Calculated properties

r2SCAN gives Ti₂GaN MAX phase a bulk modulus B of 172 GPa. In the lab, it shows a bulk modulus of 189 GPa (hexagonal, fit to compression data up to about 50 GPa). r2SCAN+rVV10 predicts that the (10-13) surface of Sc4AlZrN4 (space group P63/mmc) has a surface energy of 2.25 J/m². r2SCAN+rVV10 gives NaTa4Ni20Cu4Te4 (space group P4/mmm) a shear modulus of 30 GPa and a modulus of elasticity in tension of 80 GPa. r2SCAN+U gives BeCo3Al8O16 (space group P63mc) a calculated E_g of 3.68 eV. r2SCAN+rVV10 gives HgCdBe₂Te₄ (space group I4̄) a shear modulus of 25 GPa and a modulus of elasticity in tension of 63 GPa. HSE06 gives Ga₃SeS₂ (space group Cmcm) a calculated lowest direct bandgap of 2.86 eV, a calculated E_g (with SOC) of 2.80 eV, a D_calc of 3.81 g/cm^3 and an energy above the lowest-energy combination of other phases of 2 meV/atom. r2SCAN gives the MgZnSnO₄(110) surface (space group I4̄2d) a surface energy of 1.60 J/m². HSE06 gives Ti₂SnO₅ (space group Cmcm) a calculated lowest direct bandgap of 2.38 eV, a calculated E_g (with SOC) of 2.38 eV, a D_calc of 3.28 g/cm^3 and an energy above the lowest-energy combination of other phases of 154 meV/atom.